When interstitial H at the Σ3 (111)[1-10] symmetric tilt grain boundary in diamond-cubic Si (charge +1, one solute atom per 1.16 nm²) is calculated with DD-PBE0 (remark: not checked against measurements; no finite-size charge correction), the segregation energy from an interstitial site in bulk Si (negative if bound) (most stable site) is -0.08 eV.